- CdNi2La2 (P4/mbm, No. 127): r2SCAN+rVV10 net magnetization 0.00 μB per atom
- Ru2CeB (Pnma, No. 62): DFT-r2SCAN net magnetization 0.00 μB per atom
- TaTi5B3 (C2/m, No. 12): DFT-r2SCAN net magnetization 0.00 μB per atom
- TaScN2 (P6_3/mmc, No. 194): DFT-r2SCAN net magnetization 0.00 μB per atom
- Cr3Al (P4/mmm): DFT-r2SCAN net magnetization 0.74 μB per atom
- Pr2InGe2 (P4/mbm): DFT-r2SCAN (remark: 4f moments left out) net magnetization 0.00 μB per atom
- Ti4Cr2Ba2O13 (C2/m, No. 12): r2SCAN+U net magnetization 0.00 μB per atom
- NiCl2O8 (R-3, No. 148): r2SCAN+U+rVV10 (remark: the magnetic order is undecided) net magnetization 0.18 μB per atom
- Y2P4O13 (C2/c, No. 15): r2SCAN+rVV10 net magnetization 0.00 μB per atom
- foordite Nb2SnO6: DFT-HSE06 net magnetization 0.00 μB per atom
- Ni3Sc2P4 (Cmce, No. 64): DFT-r2SCAN net magnetization 0.00 μB per atom
- Janus SnSeS (P3m1): r2SCAN+rVV10 net magnetization 0.00 μB per atom